crystal  symmetry  system  experiment  method  remark  result
ordered Cd0.25Hg0.75Se0.5S0.5  Cmm2  -  -  PBE0-1/3  doubtful: it includes the strain energy of another functional's geometry  mixing energy relative to CdHg3Se4 and CdHg3S4 in the P-43m structure 5.683 meV atom⁻¹
perovskite GdMnO3  -  (001) slab, 10.6 Å thick film  -  HSE06  not the ground state  EA 3.63 eV
Pd  R-3m  (0001) slab, 20.4 Å thick film  Pd (Fm-3m): work function 4.98 eV  rVV10  -  work function φ 5.55 eV
Sn2HfSiO6  R3  neutral V_Hf center, cell size N_atoms = 40  -  HSE06  -  calculated widest gap in the density of states around E_F 2.378 eV; calculated HOMO-LUMO gap 0.000 eV
LaGa  C2/c  Si substituting for Ga, 1 in 14  -  r²SCAN  -  electronic density of states near the Fermi level (within about 0.4 eV) 0.863 states/eV per atom
Nb5Mo4  I4/mmm  (101) surface, 12.1 Å film  -  PBEsol  -  surface energy γ 3.12 J/m2
CdInGaGeN4  I-4  -  -  PBEsol  doubtful  ε_∞ (isotropic average) 7.991; n_∞ (orientational average) 2.827
Ga5AlNP5  Pm  Zn_Ga center (site 4 of 5), 1/10 substitution  -  HSE06  doubtful: the k-mesh, or the interpolation on it, may be too coarse  calculated widest gap in the density of states around E_F 0.509 eV
MgNb2Rh3  P4/mmm  -  -  PET-MAD-S 1.6 (machine-learned potential)  -  ΔE_f -0.49 eV atom⁻¹
V5Pt4Ni  P4/mmm  (101) slab, 5.3 Å thick film  -  BEEF-vdW  doubtful: it includes the strain energy of another functional's geometry  surface energy γ 2.24 J/m2
AlGa5Te6  Cm  -  -  HSE06+D3(BJ)  doubtful: the k-mesh, or the interpolation on it, may be too coarse  B_0 33 GPa
Rh4PdAl5  P4/mmm  (110) surface, 6.3 Å film  -  HSE06  -  calculated E_gap 0.00 eV
LaIrPtGa2  Cmme  Zn_Ga center (5-fold site), 1/12 substitution  -  r²SCAN  -  electronic density of states near the Fermi level (within about 0.4 eV) 0.458 states/eV per atom
Ta5GaSi2  Fmmm  Cd substituting for Ga, 1 in 4  -  r2SCAN+SOC  doubtful: it includes the strain energy of another functional's geometry  substitutional energy 2.22 eV
Pt9Zn2In  P4/mmm  neutral V_Pt center (site 1 of 4), supercell size: 24 atoms, reference: pure elements  -  r²SCAN  -  defect formation enthalpy ΔH_f 1.11 eV
In4Ga3P6As  R3m  Ge_Ga center (site 1 of 3), 1/9 substitution  -  OFR2  doubtful: it includes the strain energy of another functional's geometry  substitutional energy 1.32 eV
Au8Cu3  C2/m  neutral V_Au center (site 4 of 4), cell size N_atoms = 33  -  r²SCAN  -  electronic density of states near the Fermi level (within about 0.4 eV) 0.286 states/eV per atom
Rh3Sn7  Im-3m  neutral V_Sn center (4-fold site), cell size N_atoms = 40  -  r²SCAN  -  mean radial shift ⟨Δr⟩ of the defect's first neighbours (negative if inward) 0.142 Å; maximum atomic displacement in the host lattice 0.206 Å
ordered SnS0.2Se0.8  I4/mmm  (001) slab, 14.8 Å thick film  -  r²SCAN  -  mean nearest-neighbor separation 2.853 Å; distance between the top and bottom atomic planes of the slab 11.73 Å; separation of the closest pair of atoms 2.813 Å
Cu3In  I4/mmm  -  -  MACE-MPA-0 (machine-learned potential)  -  volume per atom 14.4 Å3/atom
V5Cr4  I4/mmm  (100) surface, 8.7 Å film  -  HSE06  -  electronic density of states near the Fermi level (within about 0.2 eV) 0.678 states/eV per atom
Mn2Al3Cd9  C2  -  -  r²SCAN  -  mass density 7.073 g/cc; mean nearest-neighbor separation 2.768 Å; unit cell dimension a 7.094 Å; b 8.296 Å; unit cell dimension c 9.612 Å; conventional-cell β 93.40 deg
Ti3MoIr2  Cmmm  -  -  PBEsol  -  electronic density of states near the Fermi level (within about 0.2 eV) 0.437 states/eV per atom
Hf3Rh2In3  P31m  neutral Hf-on-Rh antisite, 48-atom cell, from the pure elements  -  rev-vdW-DF2  doubtful: it includes the strain energy of another functional's geometry  defect formation enthalpy ΔH_f 3.54 eV